DFT results

ωB97M-V//ωB97X-D3(BJ) predicts that dissociative electron attachment to gas-phase NiOCl yielding NiO⁻ + Cl (remark: not checked against measurements; a ground state's spin is unsure) has a thermochemical threshold Eth(0 K) of 2.21 eV.
B2GP-PLYP-D3(BJ)//ωB97X-D3(BJ) gives the gas-phase dissociative electron attachment e⁻ + Mo(SiMe3)F5 → Mo(SiMe3)F4 + F⁻ (remark: not checked against measurements; the neutral has a lower form) a thermochemical threshold Eth(0 K) of 0.25 eV.
r2SCAN-D4//ωB97X-D3(BJ) gives dissociative electron attachment to gas-phase NbCl₅(OH₂) yielding NbCl₄(OH₂)⁻ + Cl (remark: not checked against measurements) a thermochemical threshold Eth(0 K) of 0.86 eV.
PBE0-D3(BJ)//ωB97X-D3(BJ) gives the gas-phase dissociative ionization e⁻ + Co(NMe2)2 → Co(NMe2)⁺ + NMe2 + 2 e⁻ (remark: not checked against measurements) a thermochemical threshold Eth(0 K) of 9.55 eV.
r2SCAN-D4//ωB97X-D3(BJ) predicts that the gas-phase dissociative electron attachment e⁻ + ZrF4(NCMe) → ZrF4⁻ + MeCN (NCMe: acetonitrile) (remark: not checked against measurements) has a thermochemical threshold Eth(0 K) of 0.18 eV.
ωB97M-V//ωB97X-D3(BJ) predicts that the gas-phase dissociative ionization e⁻ + GeCl2(NHMe2) → GeCl2⁺ + HNMe2 + 2 e⁻ (remark: not checked against measurements) has a thermochemical threshold Eth(0 K) of 11.27 eV.
CCSD(T)//ωB97X-D3(BJ) gives the gas-phase ion-pair formation e⁻ + OsO2Cl → OsOCl⁺ + O⁻ + e⁻ (remark: not checked against measurements; some of this molecule's thresholds have a large triples correction; a ground state's spin is unsure) a thermochemical threshold Eth(0 K) of 13.94 eV.
CCSD(T)//ωB97X-D3(BJ) predicts that the production of NO⁻ plus Co(CO)₂ by dissociative attachment of a free electron to vapor-phase Co(CO)₂(NO) (remark: not checked against measurements; some of this molecule's thresholds have a large triples correction) has a thermochemical threshold Eth(0 K) of 1.74 eV.
CCSD(T)//ωB97X-D3(BJ) predicts that the reaction CH₂FCH₂(g) + e⁻ → CH₂FCH(g) + H⁻(g) (parent molecule: 2-fluoroethyl radical) (remark: not checked against measurements; a ground state's spin is unsure) has a thermochemical threshold Eth(0 K) of 3.91 eV.
B2GP-PLYP-D3(BJ)//ωB97X-D3(BJ) gives the gas-phase dissociative electron attachment e⁻ + MoOCl(NEtMe) → MoO(NEtMe) + Cl⁻ (remark: not checked against measurements; a ground state's spin is unsure) a thermochemical threshold Eth(0 K) of 0.98 eV.
PBE0-D3(BJ)//ωB97X-D3(BJ) predicts that non-resonant production of the Mo⁺/S⁻ ion pair by electron impact on gaseous MoS (remark: not checked against measurements) has a thermochemical threshold Eth(0 K) of 8.80 eV.
PBE0-D3(BJ)//ωB97X-D3(BJ) predicts that the gas-phase ion-pair formation e⁻ + Me2NNH2 → CH3NNH2⁺ + CH3⁻ + e⁻ (parent molecule: 1,1-dimethylhydrazine) (remark: not checked against measurements) has a thermochemical threshold Eth(0 K) of 9.71 eV.
PBE0-D3(BJ)//ωB97X-D3(BJ) predicts that the gas-phase dissociative electron attachment e⁻ + Et2S → CH3CH2SCH2CH2 + H⁻ (parent molecule: diethyl sulfide) (remark: not checked against measurements) has a thermochemical threshold Eth(0 K) of 3.51 eV.
PBE0-D3(BJ)//ωB97X-D3(BJ) predicts that the gas-phase dissociative electron attachment e⁻ + SbH2(iPr) → SbH(iPr)⁻ + H (remark: not checked against measurements) has a thermochemical threshold Eth(0 K) of 1.58 eV.
B2GP-PLYP-D3(BJ)//ωB97X-D3(BJ) gives the reaction AsOBr₃(g) + e⁻ → AsBr₃(g) + O⁻(g) (remark: not checked against measurements) a thermochemical threshold Eth(0 K) of 1.65 eV.
ωB97M-V//ωB97X-D3(BJ) gives the reaction SnHCl(g) + e⁻ → SnCl(g) + H⁻(g) (remark: not checked against measurements) a thermochemical threshold Eth(0 K) of 1.74 eV.
r2SCAN-D4//ωB97X-D3(BJ) gives the production of NH₂⁻ plus AlH by dissociative attachment of a free electron to vapor-phase AlH(NH₂) (remark: not checked against measurements) a thermochemical threshold Eth(0 K) of 2.73 eV.
ωB97M-V//ωB97X-D3(BJ) predicts that the gas-phase EI fragmentation pathway Co(CO)(NO)(PF₃) + e⁻ → [Co(NO)(PF₃)]⁺ + CO + 2e⁻ (remark: not checked against measurements; spin-contaminated) has a thermochemical threshold Eth(0 K) of 8.49 eV.
CCSD(T)//ωB97X-D3(BJ) predicts that the production of OH⁻ plus Ti(OH)₃ by dissociative attachment of a free electron to vapor-phase Ti(OH)₄ (remark: not checked against measurements) has a thermochemical threshold Eth(0 K) of 2.80 eV.
r2SCAN-D4//ωB97X-D3(BJ) predicts that the gas-phase dissociative electron attachment e⁻ + PH2(OMe) → PH(OMe)⁻ + H (remark: not checked against measurements) has a thermochemical threshold Eth(0 K) of 2.43 eV.
CCSD(T)//ωB97X-D3(BJ) predicts that the gas-phase dissociative ionization e⁻ + Ga(vinyl)2 → Ga(vinyl) + C2H3⁺ + 2 e⁻ (remark: not checked against measurements) has a thermochemical threshold Eth(0 K) of 10.35 eV.
CCSD(T)//ωB97X-D3(BJ) gives the gas-phase dissociative ionization e⁻ + SiH2(iBu) → SiH(iBu)⁺ + H + 2 e⁻ (remark: not checked against measurements) a thermochemical threshold Eth(0 K) of 10.75 eV.
r2SCAN-D4//ωB97X-D3(BJ) gives the reaction CH₃CHF(g) + e⁻ → CH₃CF⁺(g) + H(g) + 2e⁻ (parent molecule: 1-fluoroethyl radical) (remark: not checked against measurements) a thermochemical threshold Eth(0 K) of 12.59 eV.
r2SCAN-D4//ωB97X-D3(BJ) gives the dissociative (e,2e) reaction of gas-phase MoOBr₂ leading to neutral MoBr₂ and the O⁺ ion (remark: not checked against measurements) a thermochemical threshold Eth(0 K) of 20.44 eV.
ωB97M-V//ωB97X-D3(BJ) gives dissociative electron attachment to gas-phase AsOBr₃ yielding AsBr₃⁻ + O (remark: not checked against measurements) a thermochemical threshold Eth(0 K) of 0.90 eV.
r2SCAN-D4//ωB97X-D3(BJ) gives gas-phase dissociative attachment (e + P(NH₂)₂ → NH₂ + P(NH₂)⁻) (remark: not checked against measurements) a thermochemical threshold Eth(0 K) of 2.66 eV.
PBE0-D3(BJ)//ωB97X-D3(BJ) predicts that the gas-phase dissociative electron attachment e⁻ + SiI(NMe2)3 → Si(NMe2)3 + I⁻ (remark: not checked against measurements) has a thermochemical threshold Eth(0 K) of 0.58 eV.
ωB97M-V//ωB97X-D3(BJ) predicts that the gas-phase dissociative ionization e⁻ + HfEt(NMe2)2 → HfEt(NMe2)⁺ (rearranged) + NMe2 + 2 e⁻ (remark: not checked against measurements) has a thermochemical threshold Eth(0 K) of 9.68 eV.
ωB97M-V//ωB97X-D3(BJ) predicts that the gas-phase ion-pair formation e⁻ + BCl2(NMe2) → BCl(NMe2)⁺ + Cl⁻ + e⁻ (remark: not checked against measurements) has a thermochemical threshold Eth(0 K) of 7.93 eV.
B2GP-PLYP-D3(BJ)//ωB97X-D3(BJ) gives ion-pair production in the gas phase (e + FeH₂(CO)₂ → CO⁺ + FeH₂(CO)⁻ + e) (remark: not checked against measurements; spin-contaminated) a thermochemical threshold Eth(0 K) of 14.30 eV.
CCSD(T)//ωB97X-D3(BJ) gives the reaction NiFCl(g) + e⁻ → NiCl(g) + F⁻(g) (remark: not checked against measurements) a thermochemical threshold Eth(0 K) of 1.54 eV.
CCSD(T)//ωB97X-D3(BJ) predicts that the gas-phase EI fragmentation pathway Ir(CO)(NH₃) + e⁻ → [Ir(NH₃)]⁺ + CO + 2e⁻ (remark: not checked against measurements) has a thermochemical threshold Eth(0 K) of 10.39 eV.